| Crystal | Case | Functional | Remark | Si 2p BE shift vs. the same atom without the defect [eV] | ΔE_B^initial(Si 2p) vs. the same atom without the defect [eV] | Si 2p chemical shift due to final-state effects, relative to the same atom in the defect-free system [eV] |
|---|---|---|---|---|---|---|
| SiO2 film on the Si(001) substrate in model 2 | Si atom (bonded to 1 O at 1.71 Å and 3 Si at 2.33 to 2.41 Å; 4.4 Å from the defect's centre; 2.7 Å into the Si from the interface) at a regular Si-Si bond with added H (charge +1; 1.9 Å into the Si from the interface) in a stack | PBEsol ΔSCF on HSE06 geometries | atoms' shifts narrowly missed their lab check; one small model of the interface; the frozen core made Si's shifts 12% too large in test molecules | 0.28 | 0.28 | 0.00 |